CuAl (Pm3̄m), +2.4% biaxial strain parallel to (001), zero out-of-plane strain by r²SCAN (remark: doubtful) -> strain-induced change in total energy 10.71 meV/atom
zinc telluride (F4̄3m), +2.25% shear deformation between [001] and [110] by PET-MAD-S 1.6+D3(BJ) (machine-learned potential) -> strain-induced change in total energy 1.453 meV/atom, shear stress τ 0.742 GPa
Sn₂GeSi (R3m), (0001) biaxial strain, ε = -3% by PBEsol -> strain-induced change in total energy 22.31 meV/atom, mean in-plane stress σ∥ (positive = tensile) -4.311 GPa
In2TeS (Pmn21), +2% uniaxial strain along [001] by PBEsol (remark: doubtful: it relaxed to a cell whose proportions differ from the given one's by over 8%) -> strain-induced change in total energy 2.480 meV/atom, uniaxial stress (+ tensile, − compressive) 1.436 GPa
calcium ferrite-type strontium indate, +1.2% uniaxial strain parallel to [001] by r2SCAN+rVV10 -> strain-induced change in total energy 1.086 meV/atom, uniaxial stress (+ tensile, − compressive) 2.248 GPa
Mg5Se2Te3 (I-4m2), +1.6% uniaxial strain along [001] by optB88-vdW -> strain-induced change in total energy 0.500 meV/atom, uniaxial stress (+ tensile, − compressive) 0.343 GPa
Ba₂La₄SO₇ (R3m), (0001) biaxial strain, ε = +4.5% by BLYP -> strain-induced change in total energy 35.17 meV/atom, mean in-plane stress σ∥ (positive = tensile) 5.362 GPa
LiIrTe₂ (P3̄m1), +4.5% shear deformation between [112̄0] and [11̄00] by PET-OMAD-S (machine-learned potential) -> strain-induced change in total energy 5.629 meV/atom, shear stress τ 1.901 GPa
TaAsO₅ (P4/nmm), -3.6% uniaxial strain parallel to [110] by r²SCAN -> strain-induced change in total energy 8.242 meV/atom, uniaxial stress (+ tensile, − compressive) -5.595 GPa
Ba₃Hf₂O₇ (I4/mmm), (100) biaxial strain, ε = +1.5% by PBEsol -> strain-induced change in total energy 6.134 meV/atom, mean in-plane stress σ∥ (positive = tensile) 4.068 GPa
VCo3Al2 (P4/mmm), +2.4% uniaxial strain along [001] by HISS (remark: doubtful) -> strain-induced change in total energy 1.275 meV/atom, uniaxial stress (+ tensile, − compressive) 2.041 GPa
Na₂Bi₂O₂SSe (P4mm), -1.5% uniaxial strain parallel to [001] by OFR2 -> strain-induced change in total energy 1.259 meV/atom, uniaxial stress (+ tensile, − compressive) -1.093 GPa
rocksaline MgMoN₂, (0001) biaxial strain, ε = +2% by SevenNet-0+D3(BJ) (machine-learned potential) -> strain-induced change in total energy 13.16 meV/atom, mean in-plane stress σ∥ (positive = tensile) 10.33 GPa
Ge₂S₃ (R3̄), +2% strain along [0001], no Poisson relaxation by r2SCAN+rVV10 -> strain-induced change in total energy 0.453 meV/atom, uniaxial stress (+ tensile, − compressive) 0.316 GPa
SrAgO2 (C2/m), +2.4% uniaxial strain along [001], other dimensions held by r²SCAN -> strain-induced change in total energy 3.348 meV/atom, uniaxial stress (+ tensile, − compressive) 2.847 GPa
GaAl₃As₃Sb (P3m1), (0001) biaxial strain, ε = +1.2% by PBEsol -> strain-induced change in total energy 3.094 meV/atom, mean in-plane stress σ∥ (positive = tensile) 1.668 GPa
MgCdS₂ (P3m1), -2% uniaxial strain parallel to [11̄00] by PBEsol -> strain-induced change in total energy 1.453 meV/atom, uniaxial stress (+ tensile, − compressive) -0.940 GPa
θ-Al2O3 (C2/m), -1% biaxial strain in the (001) plane by PET-MAD-S 1.6 (machine-learned potential) -> strain-induced change in total energy 2.402 meV/atom, mean in-plane stress σ∥ (positive = tensile) -4.210 GPa
wurtzite aluminum nitride, +2.25% shear deformation between [0001] and [11̄00] by r²SCAN -> strain-induced change in total energy 2.031 meV/atom, shear stress τ 2.788 GPa
HgSc₄As₄Se (R3m), +3% uniaxial strain parallel to [112̄0] by LDA -> strain-induced change in total energy 1.069 meV/atom, uniaxial stress (+ tensile, − compressive) 0.334 GPa
4H-Ag (P63/mmc), -1.2% uniaxial strain along [11-20] by MACE-MPA-0 (machine-learned potential) -> strain-induced change in total energy 0.657 meV/atom, uniaxial stress (+ tensile, − compressive) -1.012 GPa
aluminium phosphide (P4₂/mnm), +3% biaxial strain parallel to (100), zero out-of-plane strain by GFN1-xTB (tight binding) -> strain-induced change in total energy 17.59 meV/atom, mean in-plane stress σ∥ (positive = tensile) 4.000 GPa
Al₃PAs₂ (I4̄m2), (001) biaxial strain, ε = -1% by r²SCAN -> strain-induced change in total energy 1.787 meV/atom, mean in-plane stress σ∥ (positive = tensile) -1.310 GPa
cristobalite-type PNO (I2₁2₁2₁), (010) biaxial strain, ε = +2% by r²SCAN -> strain-induced change in total energy 5.246 meV/atom, mean in-plane stress σ∥ (positive = tensile) 3.910 GPa